Fe₂Co₃Ga (P3̄m1); r²SCAN; average interband ε2 from 800 to 2500 nm 16.9; mean absorption cross section per unit volume of a small sphere in water at wavelengths from 700 to 1350 nm 5.6 μm² per μm³; mean absorption cross section per unit volume of a small sphere in water at wavelengths from 400 to 700 nm 13.0 μm² per μm³
Cu₂Al₂TeSe₃ (C2); r²SCAN; density ρ 4.93 g/cm³; formation energy with respect to competing phases 16 meV/atom; E_coh 3.76 eV per atom
MgZrN₂ (P3m1); Boltzmann equation in the hybrid HSE06; coherence (tunnelling) conductivity normalised to total κL at 300 K (HSE06 + BTE) 0.80 %; κL,max/κL,min at 300 K (HSE06, BTE) 1.28; LTC in the most thermally resistive direction at 300 K from the phonon Boltzmann equation at the HSE06 level 18.91 W m⁻¹ K⁻¹; average phonon linewidth as a percentage of frequency at 300 K from a BTE calculation at the HSE06 level 1.37 %; κl,avg (HSE06, T = 300 K) 22.5 W m⁻¹ K⁻¹
Hf₅N₄ (P3̄m1); r²SCAN; atomic volume 12.8 Å³/atom
Zn₃InAlO₆ (R3m); HISS; calculated Eg (HISS) 4.03 eV; calculated excess of the smallest direct bandgap over the fundamental bandgap at the HISS level 0.00 eV
ordered Hf₀.₈Ti₀.₂C (I4/m), (001) surface; r²SCAN; surface formation energy 1.82 J/m^2
Sr₂GdCu₂TaO₈ (I4/mcm); r2SCAN+U; bulk modulus K 144 GPa
Li4In4Sn (I4/mmm); r2SCAN+rVV10; magnetization M 0.00 μB/atom
Cs2NaFeF6 (Fm-3m); r2SCAN+U; calculated VBM–CBM gap 3.98 eV
SrCaSn (Pnma); MPB, on r2SCAN with the gap of HSE06 (remark: the shortest wavelength that was tried); min. wavelength for anomalous dispersion (negative β2) in a waveguide 2038 nm
CsLiZnS2 (I-4m2), temperature: 300, grain: 50; PBEsol; phonon contribution to the thermal conductivity along c at 300 K (Peierls–Boltzmann equation, GGA-PBEsol) 1.46 W m⁻¹ K⁻¹
As₂SO₆ (P2₁2₁2); Boltzmann equation in r2SCAN+D4; r2SCAN+vdW average phonon linewidth-to-frequency ratio at 300 K 15.5 %
Pr₂Ni₃Ge₅ (Ibam); r²SCAN; r2SCAN plasma frequency 3.23 eV; 300 K resistivity of 8-nm-wide square nanowires calculated with the r²SCAN functional 40.0 μΩ cm; ρph(77 K) from Ziman's formula with r2SCAN 5.28 μΩ cm; Drude relaxation time at 300 K 15.2 fs; r2SCAN phonon-limited TCR at 300 K 0.357 % per K; resistivity ratio of the least conductive to the most conductive direction at the r2SCAN level 2.25
Sr₈Sb₄OF₂ (I4/mmm); HSE06 with independent particles, at long wavelengths; static-limit birefringence Δn(0) at the HSE06 independent-particle level 0.083; HSE06 independent-particle refractive index in the long-wavelength limit 2.59
Rb2Te2 (Pbam); vdW-DF-cx; magnetization M 0.00 μB/atom
OsSn (P2₁3); r²SCAN; atomic volume 17.4 Å³/atom
Mg2VO3 (P-3m1); r2SCANh; maximum magnetic moment on an individual atom 2.16 Bohr magnetons; saturation magnetization 0.00 T; energy change from FM to the most stable non-FM ordering -299 meV per magnetic atom
Ac₅Sb₄Te (Immm); Meep, on r2SCAN+rVV10; wire-grid polarizer extinction ratio at 193 nm 16.0 dB; wire-grid polarizer transmittance at 193 nm 29 %
HfMn₆Ge₆ (P6/mmm), (101̄0) surface; r²SCAN; surface formation energy 1.51 J/m^2
PbCd2O4 (Imma), temperature: 300, grain: 20, mass of: O, mass: 27.7; Boltzmann equation in the hybrid HSE06, with O's mass set to 27.7; coherence fraction κC/κL at 300 K (HSE06 phonon BTE, one element's mass changed) 4.00 %; Γ_4ph/Γ_total of heat-carrying modes (300 K, BTE, HSE06, modified mass for one element) 7.0 %; 50% heat accumulation mean free path Λ50 at 300 K from the Boltzmann transport equation (HSE06, mass substitution on one element) 101.7 nm; a-axis lattice thermal conductivity at 300 K (BTE, HSE06, atomic mass of one element modified) 7.18 W m⁻¹ K⁻¹; κL along b at 300 K (BTE, HSE06, one element's mass modified) 8.75 W m⁻¹ K⁻¹; lattice thermal conductivity along the c axis at 300 K (BTE, HSE06) with the atomic mass of one element altered 7.61 W m⁻¹ K⁻¹
Ba₃Sc(CO₃)F₇ (Cmcm); strained cells' stresses (r2SCAN); AMSET input longitudinal modulus 94 GPa
Fe₅Co₆Al (I4/mmm); r²SCAN; maximum magnetic moment on an individual atom 3.09 Bohr magnetons; saturation magnetization 2.11 T; absolute value of the spin polarization at EF 50 %; energy change from FM to the most stable non-FM ordering 154 meV per magnetic atom
Fe₄Ir (I4/m); r2SCAN+rVV10, for the best-conducting or the mean polarisation (remark: above a zero of ε1 at 2.73 eV that is too damped to count); energy of the first plasmon for the polarisation of highest conductivity or averaged over polarisations 14.90 eV
Be2Si2As3P (C2); r²SCAN; density ρ 3.73 g/cm³; formation energy with respect to competing phases 4 meV/atom; E_coh 3.94 eV per atom